Computed values

The N_Se–Li_Zn complex in sphalerite ZnSe (charge -1, C3v symmetry, local vibrational mode: the highest of 3, 2-fold degenerate) was studied in HSE06 at r2SCAN's lattice (remark: the cell may be too small), where its harmonic wavenumber (64-site cell, one k-point) equals 525 cm-1.

The band of the Si-O stretch of O bonded to Hf and Si (mixed with the Hf-O stretch of O bonded to Hf and Si; one mode per cell) at the reacting site before the step O-HfCl3* + O → O-HfOCl2* + Cl (earlier: HfCl4 binds at O-H and loses Cl as HCl) on α-cristobalite SiO2(101) with 4.9 single silanols per nm² (1.6 nm² cell) was studied in r2SCAN+rVV10 (remark: such values missed their lab check in r2SCAN+rVV10), where its harmonic wavenumber equals 1030 cm-1 and its harmonic wavenumber with D in place of H equals 1032 cm-1.

Within GGA-PBEsol, the band of the bend of CH bonded to two C and Ru (mixed with the C-C stretch of CH2 bonded to two C; the 4th highest in wavenumber of 7 such; one mode per cell) at the reacting site after the step Ru(chd)(CO)3 → Ru(chd)(CO)2* + CO (chd = 1,3-cyclohexadiene) on (0001)-oriented β-Si3N4 with 6.0 NH2 and 6.0 NH surface species per nm² (slab model with a cell area of 1.5 nm²) (remark: such values missed their lab check in r2SCAN+rVV10; the product may have lower forms) is found to have a harmonic wavenumber of 1056 cm-1.

The Si_Al–Si_Al complex in α-Al2O3 [R-3c] (charge -2, C3 symmetry, local vibrational mode: the 2nd highest of 2) was studied in PBEsol at r2SCAN's lattice (remark: its lab check passed, but had no case like this; may lie within the host's longitudinal optical band), where its harmonic wavenumber equals 898 cm-1.

The band of the torsion of OH bonded to Si (the higher in wavenumber of 2 such; one mode per cell) at the reacting site after the step O-H* + MoO2Cl2 → O-MoO2Cl* + HCl on Si(111)–OH at 100% coverage of the Si atop sites (slab model with a cell area of 1.2 nm²) was studied in rev-vdW-DF2 (remark: an idealized termination; the product may have lower forms), where its harmonic wavenumber equals 517 cm-1.

Si on As's site next to a vacancy of As in zinc-blende GaAs [F-43m] (charge +2, Cs symmetry, local vibrational mode: the 2nd highest of 3) was studied in PBEsol at r2SCAN's lattice, where its harmonic wavenumber (64-site cell, one k-point) equals 393 cm-1.

The v_As–C_As complex in B3 AlAs (charge +2, Cs symmetry, local vibrational mode: the 2nd highest of 8) was studied in r²SCAN (remark: the structure may be metastable in r2SCAN), where its harmonic wavenumber equals 620 cm-1, its harmonic wavenumber (64-site cell, one k-point) equals 625 cm-1 and its harmonic wavenumber (¹³C in place of ¹²C at the defect's C) equals 600 cm-1.

Within r2SCAN+rVV10, the band of the symmetric N-C stretch of CH3 bonded to N (the lower in wavenumber of 2 such; one mode per cell) at the reacting site after the step Hf(NMe2)4 → Hf(NMe2)3* + NMe2* on bare buckled-dimer Ge(100)-p(2×2) surface (slab model with a cell area of 1.3 nm²) (remark: the product may have lower forms) is found to have a harmonic wavenumber of 908 cm-1 and a harmonic wavenumber with D in place of H of 808 cm-1.

Within rev-vdW-DF2, the band of the bend of SiH bonded to two Ge and Si (2 modes per cell) at the reacting site after the step SiH3CH3(g) → SiH2CH3* + H* (at the two atoms of one dimer (bare Si and bare Si)) on clean Si0.25Ge0.75(001)-2×1 (slab model with a cell area of 2.5 nm²) (remark: the product may have lower forms) is found to have a harmonic wavenumber (intensity-weighted mean) of 579 cm-1.

Within r2SCAN+rVV10, the band of the bend of CH bonded to two C, Mo and Pt (mixed with the rock of CH3 bonded to C; bend of CH bonded to two C and three Mo; one mode per cell) at the reacting site after the step Pt(MeCp)Me3 → Pt(MeCp)Me2* + Me* on bare Mo(110) (1.1 nm² cell) (remark: such values missed their lab check in r2SCAN+rVV10; other bonds also changed, which the equation doesn't show; the product may have lower forms) is found to have a harmonic wavenumber of 1036 cm-1.

Within r2SCAN+rVV10, a gain peak (mostly the C-H stretch of CH3 bonded to N; the 3rd highest in wavenumber of 3 such) in the infrared difference spectrum (after less before, reacting groups only, field normal to the surface, 20 cm-1 line width) of the step SiMe3(NMe2) → SiMe3* + NMe2* on MgO(100) (bare) (slab model with a cell area of 1.4 nm²) (remark: such values missed their lab check in r2SCAN+rVV10; the product may have lower forms) is found to have a harmonic wavenumber of 2692 cm-1.

The Si_Hf–Al_Hf complex in HfZrO4 [Pc] (polar orthorhombic phase, Hf and Zr in alternate (001) planes, charge -1, C1 symmetry, local vibrational mode: the 3rd highest of 3) was studied in PBEsol at r2SCAN's lattice (remark: its lab check passed, but had no case like this), where its harmonic wavenumber equals 813 cm-1.

Within GGA-PBEsol, the band of the bend of NH bonded to Al and Hf (mixed with the antisymmetric Al-N stretch of NH bonded to three Al; the lower in wavenumber of 2 such; one mode per cell) at the reacting site after the step N-H* + Hf(NEtMe)4 → N-Hf(NEtMe)3* + HNEtMe on AlN(10-10) with NH2 and H coadsorbed one per site on all first-layer Al and N atoms respectively (slab model with a cell area of 0.9 nm²) (remark: the product may have lower forms) is found to have a harmonic wavenumber of 670 cm-1.

The N_i defect in 3C-SiC (3C polytype, charge -1, C1 symmetry, local vibrational mode: the highest of 2) was studied in r²SCAN, where its harmonic wavenumber equals 1368 cm-1, its harmonic wavenumber (¹⁵N in place of ¹⁴N at the defect's N) equals 1338 cm-1 and its harmonic wavenumber (¹³C in place of ¹²C at a C 1.43 Å from the defect's N) equals 1355 cm-1.

The O_i–Ti_Hf complex in ferroelectric orthorhombic HfO2 (charge 0, at a 3-fold site of O, C1 symmetry, local vibrational mode: the only one, mainly a stretch of O-O) was studied in RPBE at r2SCAN's lattice (remark: its lab check passed, but had no case like this; the structure may be metastable in r2SCAN), where its harmonic wavenumber equals 914 cm-1.

Within rev-vdW-DF2, the band of the rock of CH3 bonded to Si (the highest in wavenumber of 3 such; 3 modes per cell) at the reacting site after the step SiMe3(NMe2) → SiMe3* + NMe2* on GaN(10-10) (bare) (slab model with a cell area of 1.0 nm²) (remark: the product may have lower forms) is found to have a harmonic wavenumber (intensity-weighted mean) of 818 cm-1.